Simulation summary

YSc3In2N6 (space group Pm, #6) by HSE => theoretical largest energy gap near the Fermi level 2.277 eV, theoretical energy gap between occupied and unoccupied states 2.277 eV
Ta2Nb3C2N3 (space group P3m1, #156) by DFT-LDA => near-Fermi-level density of states (DOS, window half-width ≈ 0.4 eV) 0.453 states/eV per atom
HfTiV2O8, (100)-oriented film, about 10 Å thick (on the ordered crystal's own axes), with Se for the outermost O by HSE (remark: doubtful: the k-mesh, or the interpolation on it, may be too coarse) => workfunction 6.0 eV
CaMgSbI (space group R-3m, #166) by rMS-RPBEl => theoretical electronic band gap 1.7 eV